Simulation summary

DD-PBE0 on HSE06 geometries run on monoclinic zirconia, oxygen-site selenium, charge +3, spin 1/2, on the O site with 3 Zr at a mean 2.09 Å, about C1 symmetry, nucleus: O with 1 Se at 1.90 Å and 3 Zr at 2.23 to 2.26 Å, 1.9 Å from the atom with the most spin (remark: this charge is never the stable one) finished: Fermi contact hyperfine coupling a_iso of ¹⁷O = -20.9 MHz, axial component of the ¹⁷O hyperfine tensor, (A∥ − A_iso)/2 = -15.5 MHz, e²qQ/h for ¹⁷O = -6.22 MHz, site spin magnetisation (Voronoi-cell integration) = 0.085 electrons
r²SCAN+rVV10 run on amorphous Si4O5N2, reaction Si-N + HBr → Si-Br + H-N of one molecule with one Si-N bond, at one 1.73 Å bond picked as typical, with the attacked Si bonded to 3 O and 1 N, and the leaving N to 3 Si at angles of 111° and 117° to the bond (remark: this method missed its lab check on reaction energies; a learned potential made the glass; the attacked bond doesn't fully break) finished: reaction energy relative to the gas-phase molecule and the pristine glass (negative = exothermic) = 1.83 eV
r²SCAN on r²SCAN+rVV10 geometries run on H-containing amorphous SiBCN (8 at.% H, simulated as Si28B24N54C8H10), reaction B-C + CH3OH → B-OCH3 + H-C of one molecule with one B-C bond, at one 1.55 Å bond picked as typical, with the attacked B bonded to 2 N and 1 C, and the leaving C to 2 B and 2 Si at angles of 99°, 111° and 118° to the bond (remark: not checked against measurements; the glass is a bond-switching model; this glass's gap and easiest reactions may be those of defects) finished: reactant complex energy with respect to the isolated molecule and the empty glass = -0.34 eV
r²SCAN+rVV10 run on a free-standing (111) film of 6 cation layers cut from polar orthorhombic (Pca21) HfO2, polar axis c, with 1 × (OH⁻ added on the positive face and H⁺ added on the negative face), doped with 2 Al for Hf and 1 O vacancy per 45 Å² cell, dopants in the outermost cation layer at the polarization's negative face (remark: not checked against measurements; includes a lasting rearrangement of the host) finished: dissolution energy of α-Al₂O₃ in the host, with monoclinic HfO2 expelled = 0.665 eV per Al
r²SCAN molecular dynamics run on surface obtained by adding 1.1 Cl atoms per nm² to bare Al(110), recoil ejection of Cl from the surface, kick along the outward normal to the Cl atom, which has 1 Cl-Al bond to the surface and is outermost, 0.90 nm² cell at 0 K, one trajectory after a recoil of 4.867 eV (remark: the fragment may still share charge with the slab where its flight was stopped) finished: spin moment inside the atomic spheres of the chlorine at 10.24 fs = 0.00 Bohr magnetons, spin moment inside the atomic spheres of the chlorine at 22.39 fs = 0.00 Bohr magnetons, spin moment inside the atomic spheres of the chlorine at 36.6 fs = 0.00 Bohr magnetons, spin moment inside the atomic spheres of the chlorine at 50.4 fs = 0.00 Bohr magnetons, spin moment inside the atomic spheres of the chlorine at 69.62 fs = 0.00 Bohr magnetons, spin moment inside the atomic spheres of the chlorine at 91.81 fs = 0.30 Bohr magnetons
r²SCAN+rVV10 run on one Nb atom on free-standing graphene with a divacancy whose 4 rim atoms are replaced by N and O in turn, where it lands finished: Q_B(Nb) = 1.41 e, shortest Nb–N distance d_min = 2.08 Å, shortest Nb–O distance d_min = 2.14 Å
DFT-r2SCAN run on In2O3 (amorphous), O atom (bonded to 3 In; 3.71 Å from the defect) at interstitial H (charge -1; as a hydroxyl; nearest metals In at 2.4 Å, In at 2.6 Å, In at 2.6 Å, In at 2.9 Å and In at 2.9 Å) (remark: not checked against measurements; a learned potential made the glass; it may ionize in a larger cell; metals trap two of the electrons, and in HSE06 such forms are almost never as stable as charge +1; includes a lasting rearrangement of the glass; without the cell's charged background, about 0.2 eV higher per unit of positive charge; with the core hole its sign may differ) finished: initial-state chemical shift of the O 1s binding energy from its mean in the defect-free film = 0.12 eV, O 1s binding energy shift in the initial-state approximation, relative to the same atom without the defect = -0.02 eV
DFT-r2SCAN run on TiN(001)/a-SiO2/TiN(001) MIM structure with 1.7 added oxygen atoms per nm², added Al atom (bonded to 2 O at 1.79 to 1.82 Å and 1 Ti at 2.99 Å; 2.0 Å into the amorphous SiO2 from the electrode's outer plane) at Al on N's site (2.0 Å into the amorphous SiO2 from the electrode's outer plane) in a stack (remark: one small model of the interface; atoms move off their sites) finished: Bader charge on Al in the ground state = 0.90 e, electron gain on the core-hole atom in bands within about 1 eV of the Fermi level = 0.06